DFT results

Compound & Symmetry & System & Method & Remark & Result \\
\hline
Ag$_3$Cu$_2$ & #123 & (1 0 1) facet, 11.1 Å film & mBEEF & doubtful: it includes the strain energy of another functional's geometry & surface energy 0.99 J/m2 \\
Ti$_4$C$_2$AsP & #187 & (11$\bar{2}$0) facet, 6.3 Å film & LDA & - & density of states within about 0.2 eV of the Fermi level 0.670 states/eV per atom \\
VSnS$_4$ & #74 & (1 1 0) facet, 4.9 Å film & MACE-MPA-0 (machine-learned potential) & - & surface energy 0.18 J/m2 \\
Ba$_3$CaIr$_2$O$_9$ & #164 & N-for-O substitution (N$_\text{O}$) (next to 2 Ir), 11.1% N & HSE06 & - & density of states within about 0.4 eV of the Fermi level 0.084 states/eV per atom; spin polarisation near the Fermi level -96.19 %; net spin moment of the cell 1 μB; largest spin moment on one atom 0.221 μB \\